(2×1)-reconstructed Si(100) surface with each dimer atom capped by one H, Sb atom (in C4H10O2Sb; bonded to 2 O, and to Si of the surface) of the adsorbed product of the step Si-H* + Sb(OEt)3 → Si-Sb(OEt)2* + EtOH, surface coverage 0.85 nm⁻²
functional: r2SCAN ΔSCF on r2SCAN+rVV10 geometries
remark: not checked against measurements; the product may have lower forms
initial-state part of the Sb 3d5/2 shift (relative to Sb bonded to 3 O in gaseous Sb(OEt)3): 0.00 eV